## orthorhombic Ba2La2CuAgO8 (space group Amm2, orthorhombic)
DFT-r2SCAN results
unit-cell parameter a: 5.616 Å
b-axis lattice constant: 5.634 Å
cell parameter along the c axis: 13.09 Å
calculated density: 6.832 g/cm3
mean nearest-neighbour distance: 2.147 Å

## monoclinic HfZrS3Se (space group Pm, monoclinic)
r2SCAN+D3(BJ) results
unit-cell parameter a: 5.962 Å
b-axis lattice constant: 3.676 Å
cell parameter along the c axis: 6.361 Å
calculated density: 5.299 g/cm3
mean nearest-neighbour distance: 2.559 Å
lattice angle β of the conventional cell: 90.17 °